Compound & Space group & System & Method & Remark & Result \\
\hline
Ba4AsP & P4/mmm & (101) surface, 13.2 Å film & WC & doubtful: the pseudopotential, basis or grid may have caused an error & work function 1.47 eV \\
Ga$_2$Al$_2$BAs$_5$ & R3m & substitutional silicon impurity at the aluminum site (site 2 of 2), site fraction 1/8 & r²SCAN & doubtful & substitution energy 1.89 eV \\